First-principles data

crystal; symmetry; case; method; remark; result
Rh₂O₃; R-3c, No. 167; biaxial ε∥ = +1.6%, (0001) plane; DFT (r2SCAN); without LO-TO splitting; maximum zone-center phonon frequency (no LO-TO splitting) 610 cm-1
GeHfO₄; P6₃mc, No. 186; -; DFT-PBE; -; CBM effective mass 0.74 m₀
ReMoS₄; -; 2D sheet, fixed MoReSe₄ cell; DFT-PBEsol; -; WF 4.43 eV
RuZrSi; P-62m, No. 189; -; DFT-PBE; -; near-Fermi-level density of states (DOS, window half-width ≈ 0.2 eV) 0.465 states/eV per atom